[r2SCAN+rVV10] short-circuited Mo(110)/HfO2(001)/Mo(110) capacitor with a polar Pca2_1 film, 8 cation planes thick, bcc Mo strained to fit the film, abrupt single-domain model, polarization counted from cubic fluorite, with 1/2 O added and 1/2 H added for each outermost cation at its top interface, polarized away from the top interface, planes counted from the interface that the polarization points away from (remark: not checked against measurements): Fermi-level density of states of cation layer 1 = 0.024 per eV per cation, Fermi-level density of states of cation layer 2 = 0.0015 per eV per cation, Fermi-level density of states of cation layer 3 = 9.2e-05 per eV per cation, Fermi-level density of states of cation layer 4 = 9.4e-06 per eV per cation, Fermi-level density of states of cation layer 5 = 3.6e-05 per eV per cation, Fermi-level density of states of cation layer 6 = 0.00051 per eV per cation
[r2SCAN+rVV10] ferroelectric Pca2_1 Hf0.5Zr0.5O2(001) film sandwiched between Ti-terminated TiN(111) electrodes under short-circuit conditions, 8 cation planes thick, ordered alloy, rock-salt TiN strained to fit the film, abrupt single-domain model, polarization counted from cubic fluorite, polarized from bottom to top, with one added O atom between cation planes 7 and 8 from the bottom, one per 79 Å², neutral cell, planes counted from the interface that the polarization points away from (remark: not checked against measurements; the added atom left the layer that it was put in; the film became distorted at an interface): Fermi-level density of states of cation layer 1 = 0.23 per eV per cation, Fermi-level density of states of cation layer 2 = 0.013 per eV per cation, Fermi-level density of states of cation layer 3 = 0.0018 per eV per cation, Fermi-level density of states of cation layer 4 = 0.00029 per eV per cation, Fermi-level density of states of cation layer 5 = 0.0011 per eV per cation, Fermi-level density of states of cation layer 6 = 0.013 per eV per cation
[r2SCAN+rVV10] ferroelectric orthorhombic (Pca2_1) Hf0.5Zr0.5O2(001) sandwiched between short-circuited Si-terminated CoSi2(001) electrodes, 8 cation planes thick, ordered alloy, fluorite-type CoSi2 strained to fit the film, abrupt single-domain model, polarization counted from cubic fluorite, with 1/2 O removed and 1/2 N added for each outermost cation at its top interface, polarized away from the top interface, planes counted from the interface that the polarization points away from (remark: not checked against measurements; the electrode is strained by up to 5.1%): Fermi-level density of states of cation layer 1 = 0.049 per eV per cation, Fermi-level density of states of cation layer 2 = 0.0025 per eV per cation, Fermi-level density of states of cation layer 3 = 0.00021 per eV per cation, Fermi-level density of states of cation layer 4 = 1.2e-05 per eV per cation, Fermi-level density of states of cation layer 5 = 3.4e-05 per eV per cation, Fermi-level density of states of cation layer 6 = 0.00046 per eV per cation
[r2SCAN+rVV10] shorted Ir(110)/t-HfO2(100) (P42/nmc)/Ir(110) capacitor, 8 cation planes thick, clamped to the polar phase's lattice, pseudocubic indices, fourfold axis in the plane along the polar phase's long axis, fcc Ir strained to fit the film, abrupt single-domain model, planes counted from an interface, mean of both sides (remark: not checked against measurements): Fermi-level density of states of cation layer 1 = 0.0785 per eV per cation, Fermi-level density of states of cation layer 2 = 0.00345 per eV per cation, Fermi-level density of states of cation layer 3 = 0.00032 per eV per cation, Fermi-level density of states of cation layer 4 = 2.65e-05 per eV per cation